Ba2O(O2) (space group Pbcn) by DFT-r2SCAN => mean atomic volume 19 Å^3/atom
SrRh2As2 (space group I4/mmm) by DFT-r2SCAN => shear elastic modulus 32 GPa, E-modulus 84 GPa
NbS (niobium monosulfide) (space group P4/nmm) by r2SCAN+rVV10 => bulk modulus K 149 GPa
Rb3GdSc2O6 (space group P63/mcm) by DFT-HSE06 => theoretical electronic band gap 5.0 eV
K2TiO2(O2) (space group Cc) by DFT-HSE06 => mean atomic volume 18 Å^3/atom
TlDyS2 (space group R-3m) by DFT-HSE06 => ΔEf -1.6 eV per atom
MgCdSn2As4 (space group I-4) by G0W0 with spin-orbit coupling => theoretical electronic band gap 0.8 eV
D024 TiPd3 (space group P63/mmc), (0001) surface by DFT-r2SCAN => specific surface energy 1.7 J m-2
O3-nickel dioxide(0001) surface by r2SCAN+U+rVV10 => depth of the valence band maximum below the vacuum level in semilocal DFT 8.78 eV, semilocal electron affinity χ = E_vac − EC 7.22 eV
ThSi (thorium monosilicide) (space group Cmcm), (150) slab by r2SCAN+rVV10 => WF 3.1 eV
Zr3N(11-22) surface (space group P6322) by DFT (LDA) => WF 3.4 eV
GaTi3O8 (space group P-1), (111) surface, on: anion by r2SCAN+U => adsorption energy of atomic hydrogen on a surface anion -1.39 eV
6H-SiC (space group P63mc), B on C's site by r2SCAN+rVV10, against HSE06's band edges => donor ionization energy 2.55 eV, EA − EV 1.06 eV, depth of the deepest CTL from the closest band edge 1.06 eV
Ca14Ti13H2O39 (space group Pm), neutral vacancy on the Ti sublattice, Ti-rich by r2SCAN+U => E_form 2.2 eV
In12AlP13 (space group R3) by the study of doping limits (r2SCAN, against HSE06's band edges) => VBM-referenced Fermi energy at the hole-doping limit -0.22 eV, E_CBM − E_pin for n-type doping -0.79 eV
Li5AlO4 (pentalithium aluminate) (space group Pmmn) by DFT-r2SCAN => density 2.27 g/cm3, ΔE vs. competing phases 6 meV per atom, cohesive energy Ec 4.67 eV per atom [lab value: Li5AlO4 (phase not stated): density = 2.22 g/cm³]
Rb2LiGdH6 (space group Fm-3m) by r2SCAN+rVV10 => largest atomic magnetic moment 6.83 μ_B, magnetisation μ0M 0.00 T, lowest energy among non-FM spin configurations, referenced to FM -0.6 meV per magnetic atom
AmN (americium nitride) (space group Fm-3m) by DFT-r2SCAN => net magnetization 3.0 μ_B/atom
Co21AuAl17Te2 (space group I4mm) by DFT-r2SCAN (remark: the magnetic order is undecided) => largest atomic magnetic moment 2.26 μ_B, magnetisation μ0M 0.20 T, magnitude of the spin polarization at the Fermi level 1 %, lowest energy among non-FM spin configurations, referenced to FM 2 meV per magnetic atom
Y3Sc2Ga3O12 (YSGG) (space group Ia-3d) by r2SCAN, with faces that a learned potential relaxed and DFT didn't => 5 nm particle formation energy from slabs optimized with a machine learning potential rather than DFT -3.082 eV per atom
ThHfN2Te (space group I-4m2) by HSE06 with spin-orbit coupling where it matters, averaged at 300 K, over all directions => HSE06 mean hole effective mass mh* 0.58 m0
MgHgSi2P4 (space group I-4) by r2SCAN+rVV10 => ΔEf -0.3 eV per atom
Nb3WIr2Pt6 (space group Pmm2) by DFT-r2SCAN => bulk modulus K 285 GPa
MgZnTe2 (space group I-42d) by a search for surface states (r2SCAN+rVV10) (remark: may differ on a face or cut of like energy) => surface band gap (semilocal DFT) 2.44 eV
NaCa3Mn6O16 (space group Cm), neutral vacancy on the O sublattice by DFT-r2SCAN => total magnetic moment change ΔM upon vacancy formation 2 μ_B
CsNb6Sb6 (space group R-3m) by r2SCAN+rVV10 => net magnetization 0.0 μ_B/atom
Ti3Ga2N2 (space group P63/mmc) by DFT-r2SCAN => net magnetization 0.0 μ_B/atom
WReSi4 (space group Cmmm) by DFT-r2SCAN => shear elastic modulus 173 GPa, E-modulus 418 GPa
LiHgAl3Si3O12 (space group P63) by DFT-r2SCAN => theoretical electronic band gap 3.0 eV
YIr2Si2 (space group I4/mmm) by DFT-r2SCAN => ΔEf -1.2 eV per atom
MnFe4Ga (space group P-1), (1-11) surface by DFT-r2SCAN => specific surface energy 2.1 J m-2
LiPd3O4 (space group Pmmm) by DFT-r2SCAN => net magnetization 0.0 μ_B/atom